Compound; Space group; Method; Result; experimental value
Co3Ga2La; P6/mmm; DFT (r2SCAN); "density 7.97 g/cm³; atomization energy per atom 4.20 eV/atom; DOS at EF 0.52 per eV per atom"; -
Cd4Mg2Na3P5; R-3m; DFT (r2SCAN); "density 3.94 g/cm³; ΔE vs. competing phases 81 meV/atom; atomization energy per atom 2.42 eV/atom"; -
KSnP; R3m; r2SCAN+rVV10; "density 3.59 g/cm³; ΔE vs. competing phases 8 meV/atom; atomization energy per atom 3.10 eV/atom"; -
LiMgNi5Sb2; P3m1; DFT (r2SCAN); "density 7.90 g/cm³; ΔE vs. competing phases 153 meV/atom; atomization energy per atom 3.66 eV/atom; DOS at EF 0.59 per eV per atom"; -
CrCsI5K; P4_2mc; DFT (r2SCAN); "density 3.85 g/cm³; ΔE vs. competing phases 78 meV/atom; atomization energy per atom 2.55 eV/atom"; -
FeNa2O4Ti; P2/m; DFT (r2SCAN); "density 4.16 g/cm³; ΔE vs. competing phases 63 meV/atom; atomization energy per atom 5.16 eV/atom"; -
MgB2C2; P-3m1; DFT (r2SCAN); "density 3.15 g/cm³; ΔE vs. competing phases 209 meV/atom; atomization energy per atom 5.88 eV/atom"; -
Ho5Tl3; I4/mcm; DFT (r2SCAN); "density 10.74 g/cm³; ΔE vs. competing phases 7 meV/atom; DOS at EF 0.42 per eV per atom"; -
CuIO2Sr2; R-3m; r2SCAN+rVV10; "density 4.67 g/cm³; ΔE vs. competing phases 35 meV/atom; atomization energy per atom 4.69 eV/atom"; -
BaFeIOS; C2/m; DFT (r2SCAN); "density 4.15 g/cm³; ΔE vs. competing phases 84 meV/atom; atomization energy per atom 4.48 eV/atom"; -
ordered Hf0.2Ti0.8In; P4/m; DFT (PBEsol); "density 8.29 g/cm³; DOS at EF 0.75 per eV per atom"; -
K3As (potassium arsenide); Fm-3m; r2SCAN+rVV10; "density 2.50 g/cm³; ΔE vs. competing phases 20 meV/atom; atomization energy per atom 1.91 eV/atom"; K3As (P63/mmc): density 2.14 g/cm³